Computed values

Crystal; System; Functional; Remark; Result
(2×2) adatom and rest-atom reconstruction of bare Si(111); "Cl atom (bonded to Hf; Cl-Hf 2.37 Å; one of 2 alike) of intact adsorbed HfCl4, adsorbed at a surface density of 0.65 × 10¹⁴ per cm²"; HSE06 ΔSCF on r²SCAN+rVV10 geometries; "its lab check passed, but had no case like this; the real surface's full reconstruction is left out; partly dissociated, with a bond stretched by over 18%; at best metastable, as a reacted form is lower"; core-level Cl 2p3/2 binding energy (from the vacuum level of the adsorbate-free surface, calibrated to one measured line) 203.49 eV
hydroxylated tetragonal SrTiO3(001) surface with SrO termination in reconstructed form, carrying OH that bridge two Sr and lattice OH, after 6.6 OH per nm² were exchanged for Br; 1.21 nm^2 surface supercell; r²SCAN+rVV10; a rebuilt layer, which a real surface needn't reach; "mean Bader charge before the modification (lifted surface Sr bonded to 4 Br of the added atoms) 1.63 e; mean Bader charge after the modification (lifted surface Sr bonded to 4 Br of the added atoms) 1.59 e; mean length of the intact back bonds to O before the modification (lifted surface Sr bonded to 4 Br of the added atoms) 2.569 Å; mean length of the intact back bonds to O after the modification (lifted surface Sr bonded to 4 Br of the added atoms) 2.629 Å"
O-vacancy defect near the interface of an amorphous SiO2 film on amorphous InGaZnO4 (model #2); 6.6 angstroms inside the InGaZnO4 (amorphous) from interface 1; TASK; "one site in one model; one charge is only metastable; the defect moves or rebonds away from this site; a lower structure may be missing; the same calculation in HSE06 missed its lab check"; transition level above valence band of amorphous InGaZnO4 (+2/+1) 5.02 eV
gas-phase ligand-exchange reaction RhCl(CO)2 + SiF4 → RhF(CO)2 + SiClF3; -; ωB97M-V//ωB97X-D3(BJ); not checked against measurements; transition-state enthalpy at 298 K (relative to the separated reactants, singlet path, step 1 of 2) -12.1 kJ/mol